Computed values

formula & symmetry & system & lab value & theory & remark & result \\
\hline
C40 CrSi$_2$ & - & - & smallest direct gap 0.67 eV (optical absorption) & GW (G0W0@PBE) & - & calculated minimum vertical band gap 0.678 eV \\
Sn$_2$CdZnO$_6$ & R3, rhombohedral & - & - & PW91+U & - & hole conductivity effective mass (directional harmonic mean) 2.670 m0 \\
AlIn$_6$N$_2$As$_5$ & Cm, monoclinic & - & - & DFT-r2SCAN & - & average nearest-neighbor distance at the 4-coordinate N site 2.252 Å \\
GaCu$_2$ScO$_4$ & P-3m1, trigonal & - & - & DFT-PBEsol & doubtful & hole conductivity effective mass (directional harmonic mean) 1.372 m0 \\
NiPtGe$_2$ & Pmc2$_1$, orthorhombic & - & - & PET-OMat-S (machine-learned potential) & - & atomic volume 15 Å^3/atom \\
ordered Hf$_{0.25}$Zr$_{0.75}$O$_2$ & Immm, orthorhombic & - & - & DFT-HSE06 & - & calculated electronic band gap 5.2 eV \\
InLiTl$_2$Cl$_6$ & P-3m1, trigonal & under an applied pressure of 2 GPa & - & PBE0 & - & calculated electronic band gap 5.3 eV \\
FeBiSc$_2$O$_6$ & Cm, monoclinic & (001) plane strained biaxially by +1% & - & PET-OMat-S (machine-learned potential) & - & atomic volume 18 Å^3/atom \\
TiMoRu6 & P-6m2 & +1.6% biaxial strain in the (11-20) plane & - & PET-MAD-S 1.6 (machine-learned potential) & - & energy relative to the unstrained structure 7.375 meV/atom; mean in-plane stress (negative in compression) 5.297 GPa \\
ZnCdMg$_2$O$_4$ & Pm, monoclinic & - & - & DFT-r2SCAN & - & lattice constant a 5.326 Å; lattice parameter b 3.319 Å; cell length c 5.835 Å; crystal density 4.675 g cm⁻³; mean nearest-neighbour distance 1.994 Å; angle β between the conventional lattice vectors a and c 90.41 deg \\
MgZn4CoO6 & P3m1 & - & - & DFT-PBE & not the ground state & density of states within about 0.4 eV of the Fermi energy 0.128 states/eV per atom; DOS spin polarization near E$_F$ -82.93 %; maximum atom-resolved spin moment 2.368 μ_B \\
Ni$_2$CoLa$_3$ & Pnma, orthorhombic & - & - & DFT-PBE & - & net magnetic moment μ 0.0 Bohr magnetons per atom \\